Calculations on the (110) surface of Li2AgSn (F-43m) (4.7 Å film) with r2SCAN+rVV10 (remark: doubtful: it includes the strain energy of another functional's geometry) yield a surface energy of 0.8 J/m2.

With DFT (PBEsol), we obtain for the (010) surface plane of ordered Zr0.5Ti0.5Si (Pmc21, No. 26) (15.4 Å film) a surface energy of 2.5 J/m2.

Calculations on the (110) surface plane of HfW2CrN2 (P4mm, No. 99) (4.3 Å film) with PET-OMat-S (machine-learned potential) yield a surface energy of 1.7 J/m2.

Calculations on the (100) surface of LaNiBP (P4/nmm) (12.1 Å film) with MACE-MPA-0 (machine-learned potential) yield a surface energy of 1.0 J/m2.

With RPBE, we obtain for the (100) surface of KCdSb (P4/nmm) (11.9 Å film) a surface energy of 0.3 J/m2.

Calculations on the (001) surface plane of B1 InN (9.3 Å film) with DFT (PBE) (remark: doubtful: it includes the strain energy of another functional's geometry) yield a surface energy of 0.7 J/m2.

Calculations on the (010) surface plane of ordered In0.5Ga0.5Sb (Cm, No. 8) (11.6 Å film) with DFT (PBE) yield a surface energy of 0.2 J/m2.

Calculations on the (110) surface plane of AgSn2 (I4/mmm, No. 139) (9.1 Å film) with PET-MAD-S 1.6 (machine-learned potential) yield a surface energy of 0.5 J/m2.

Calculations on the (001) surface of MoFe2B4 (Immm) (12.5 Å film) with CHGNet 0.3.0 (machine-learned potential) yield a surface energy of 1.1 J/m2.

Calculations on the (001) surface plane of W2MoSi6 (C222, No. 21) (19.9 Å film) with PET-OMat-S (machine-learned potential) yield a surface energy of 1.6 J/m2.

With r2SCAN meta-GGA, we obtain for the (111) surface plane of vacancy-ordered double perovskite Rb2PtI6 (12.9 Å film) a surface energy of 0.1 J/m2.

Calculations on the (11-20) surface plane of NiAl6 (R-3m, No. 166) (7.1 Å film) with DFT (PBEsol) yield a surface energy of 1.3 J/m2.

Calculations on the (100) surface plane of ordered CoGe0.5Si0.5 (P21, No. 4) (13.5 Å film) with SevenNet-0 (machine-learned potential) yield a surface energy of 0.9 J/m2.

With SevenNet-l3i5 (machine-learned potential), we obtain for the (100) surface plane of ordered W0.5Mo0.5N (Imm2, No. 44) (4.3 Å film) a surface energy of 1.6 J/m2.

With PBE+D3(BJ), we obtain for the (001) surface plane of ordered Ge0.5Si0.5O2 (C2, No. 5) (12.7 Å film) (remark: doubtful: it includes the strain energy of another functional's geometry) a surface energy of 1.3 J/m2.

With PW91, we obtain for the (101) surface plane of Ta2Si (I4/mcm, No. 140) (9.8 Å film) (remark: doubtful: it includes the strain energy of another functional's geometry) a surface energy of 2.5 J/m2.